crystal & symmetry & case & method & remark & result \\
\hline
Rh$_5$VNb$_4$ & P4/mmm & (001) biaxial strain, ε = -0.75% & r2SCAN meta-GGA & - & density of states within about 0.2 eV of the Fermi level 0.858 states/eV per atom; mean in-plane stress, positive in tension -2.855 GPa \\
Ag$_3$Pt$_2$ & R$\bar{3}$m & - & DFT (PBEsol) & - & density of states within about 0.2 eV of the Fermi level 0.375 states/eV per atom \\
V$_2$PtS$_6$ & C2/m & +2% uniaxial deformation along [010] & r2SCAN meta-GGA & - & density of states within about 0.2 eV of the Fermi level 0.183 states/eV per atom \\
USb & Pm-3m & - & r2SCAN meta-GGA & - & density of states within about 0.2 eV of the Fermi level 0.528 states/eV per atom; mean Fermi velocity 2.175 10⁵ m/s; spin polarisation near the Fermi level 70.38 %; shear modulus (Hill average) 29.78 GPa; Young's modulus (Hill average) 79.56 GPa; elastic constant C11 121.8 GPa \\
NiAu$_5$As & P4/mmm & - & LDA (VWN) & - & density of states within about 0.2 eV of the Fermi level 0.582 states/eV per atom \\
Sc2ZrNiCu2Al3 & Amm2 & - & TASK & - & density of states within about 0.2 eV of the Fermi level 0.433 states/eV per atom \\
La$_4$Ge$_2$SSe & Cmmm & at p = 2 GPa & SCAN & - & density of states within about 0.2 eV of the Fermi level 0.246 states/eV per atom \\
ZnCuIrMg & Pmmm & - & DFT-LDA & - & density of states within about 0.2 eV of the Fermi level 0.284 states/eV per atom; mean Fermi velocity 6.811 10⁵ m/s \\
AlNi$_2$V & P4/mmm & - & r2SCAN meta-GGA & - & density of states within about 0.2 eV of the Fermi level 0.888 states/eV per atom; mean Fermi velocity 3.290 10⁵ m/s \\
ScSrO$_3$ & Pm$\bar{3}$m & - & BEEF-vdW & - & density of states within about 0.2 eV of the Fermi level 1.008 states/eV per atom \\
InAg$_4$Sc$_5$ & P4/mmm & (001) biaxial strain, ε = +0.75% & DFT (PBEsol) & - & density of states within about 0.2 eV of the Fermi level 0.864 states/eV per atom; energy relative to the unstrained cell 0.599 meV/atom; mean in-plane stress, positive in tension 0.719 GPa \\
Ir5CoAl4 & P4/mmm & - & r2SCAN meta-GGA & doubtful: the run may have ended in a false, metastable or unconverged electronic or spin state & density of states within about 0.2 eV of the Fermi level 0.436 states/eV per atom; spin polarisation near the Fermi level -57.94 %; largest spin moment on one atom 2.202 μB \\
Al$_2$MgB$_6$ & P6/mmm & - & HSE06 hybrid DFT & - & density of states within about 0.2 eV of the Fermi level 0.076 states/eV per atom \\
AlIn$_3$N$_3$Sb & Pm & - & optB88-vdW & - & density of states within about 0.2 eV of the Fermi level 0.189 states/eV per atom \\
Ti4AlN4 & I4/m & - & rVV10 & - & density of states within about 0.2 eV of the Fermi level 0.452 states/eV per atom \\
Mn2SnGe & I4mm & - & rev-vdW-DF2 & - & density of states within about 0.2 eV of the Fermi level 0.642 states/eV per atom; mean Fermi velocity 1.331 10⁵ m/s \\
GaPd$_2$Ba & R$\bar{3}$m & (0001) biaxial strain, ε = -1% & TASK & - & density of states within about 0.2 eV of the Fermi level 0.419 states/eV per atom; mean Fermi velocity 5.917 10⁵ m/s \\
Sn$_2$Ni$_3$Cu$_2$ & Cm & +3% shear deformation between [100] and [010] & DFT (PBEsol) & - & density of states within about 0.2 eV of the Fermi level 0.635 states/eV per atom; energy relative to the unstrained cell 1.007 meV/atom; shear stress 0.734 GPa \\
SnCo$_2$Pt$_5$ & I4/mmm & - & r2SCAN meta-GGA & - & density of states within about 0.2 eV of the Fermi level 0.654 states/eV per atom; spin polarisation near the Fermi level -31.25 %; shear modulus (Hill average) 61.40 GPa; Young's modulus (Hill average) 167.9 GPa; elastic constant C11 279.0 GPa; elastic constant C12 202.2 GPa \\
LaTeSe2O & P4/nmm & - & r2SCAN+rVV10 & - & density of states within about 0.2 eV of the Fermi level 0.150 states/eV per atom \\
C15 NbCr2 & Fd-3m & at 4.5 GPa & DFT-LDA & - & density of states within about 0.2 eV of the Fermi level 1.182 states/eV per atom \\
PtPd$_3$CoRu$_5$ & Pmm2 & - & DFT (PBEsol) & - & density of states within about 0.2 eV of the Fermi level 1.340 states/eV per atom; spin polarisation near the Fermi level 0.02 %; largest spin moment on one atom 1.376 μB \\
Hf2NbSe2Te4 & P3m1 & +1.5% biaxial strain in the (0001) plane & TASK & - & density of states within about 0.2 eV of the Fermi level 0.324 states/eV per atom \\
SnNbSe$_4$ & - & atomically thin sheet, biaxial in-plane strain ε = +2% & r2SCAN meta-GGA & - & density of states within about 0.2 eV of the Fermi level 0.478 states/eV per atom; energy relative to the unstrained cell 6.999 meV/atom; mean in-plane stress, positive in tension 1.285 N/m \\